Calculated properties

DFT (r2SCAN) run on Cs4Mn5Fe3As8 (C222) finished: volume = 25.8 Å³ per atom